We ran HSE on Sn on Ga's site with added H near the interface of amorphous SiO2 on β-Ga2O3(-201) (2.6 Å into β-Ga$_2$O$_3$ from interface 1) (remark: one site in one model; its depth differs with its charge; this method missed its lab check) and found that its isotropic Ga-69 hyperfine coupling constant of the atom with the largest spin density, charge state +1 is 5936.7 MHz.
When a single interstitial Pt atom in a-Si$_2$N$_2$O (charge state +2, E$_F$ at midgap, averaged over the lowest-energy site of each cell) is calculated with PBEsol on r²SCAN geometries (remark: not checked against measurements; a learned potential made the glass; the guest binds to a flaw of the glass in some cells), the solution energy relative to bulk Pt is 4.76 eV and the solution energy relative to an isolated Pt atom is -1.65 eV.
When the gas-phase protolysis TaH3Cp2 + N2H4 → TaH2(NH2NH)Cp2 + H2 is calculated with ωB97X-D3(BJ), the newly formed Ta–N bond distance in product 1 is 2.06 Å, the Ta-N Mayer BO (bond formed, product 1) is 1.19, the q$_{Hirshfeld}$(Ta) in product 1 is 0.39 e, the distance between the two newly bonded H atoms in the second product is 0.76 Å and the order of the new H–H bond in the second reaction product from Mayer analysis is 1.00.
We ran HSE on Ge$_{i}$ diffusion in GaP (path: the lowest for long-range travel, charge +2) (remark: not checked against measurements) and found that its activation barrier for hopping is 1.32 eV.
When an ordered monolayer of the phosphonic acid C4H11O3P (R-PO(OH)2 → RPO3* + H2, R = butyl) on pristine Pt(111) (5 molecules/nm², 1 per cell) is calculated with BEEF-vdW on rev-vdW-DF2 geometries (remark: this kind of calculation missed its lab check; such changes were mostly too negative), the change in work function after coating (Δφ) is -1.56 eV.
When the gas-phase dissociative ionization e⁻ + Cr(CO)4(CNMe) → Cr(CO)4⁺ + CNMe + 2 e⁻ (CNMe: methyl isocyanide) is calculated with r²SCAN-D4//ωB97X-D3(BJ) (remark: a ground state's spin is unsure), the thermodynamic energy threshold E$_{thr}$ at 0 K is 9.72 eV.
We ran r²SCAN+rVV10 on a rearranged OH-bearing amorphous SiO$_2$ surface at an adsorbed HCl coverage of 0.7 nm⁻² (A = 1.45 nm² per surface cell) (remark: a rebuilt layer, which a real surface needn't reach; one patch of a glass that a learned potential made) and found that its ⟨q$_{Bader}$⟩, added H, CN_O = 1 is 0.64 e and its mean length of the H-O bonds formed by added H with O coordination number 1 is 0.973 Å.
When the noncentrosymmetric orthorhombic Pca2₁ polymorph of ZrO$_2$ ((011) growth plane, +1% biaxial strain) is calculated with r²SCAN+rVV10, the average bond length of Zr is 2.151 Å and the average bond length of O is 2.150 Å.